Calculated properties

Al5As3Sb2 (No. 160)
functional: HSE
m_e*: 0.13 m₀

Ca2PbI6 (No. 12)
functional: revTPSS
m_e*: 0.63 m₀

Ca4Zn4S5Se3 (No. 156)
functional: LDA
m_e*: 0.22 m₀

Mg3HgS4 (No. 215)
functional: r²SCAN
m_e*: 0.23 m₀

Rb3Cr3Se5S (No. 8)
functional: GGA-PBEsol
remark: doubtful
m_e*: 0.42 m₀

InBiTe2 (No. 160)
functional: r²SCAN
m_e*: 0.23 m₀

K2Ag2ThS4 (No. 12)
functional: MS1
m_e*: 0.65 m₀

ZnSiN2 (No. 122)
functional: r²SCAN
m_e*: 0.33 m₀

Cs2Mg2AsSb (No. 99)
functional: GGA-PBEsol
m_e*: 0.33 m₀

FrInTe2 (No. 194)
functional: r²SCAN
m_e*: 0.31 m₀

MgPb3O4 (No. 215)
functional: r²SCAN
m_e*: 0.76 m₀

Li2GaF5 (P4/mmm)
functional: HSE
m_e*: 0.65 m₀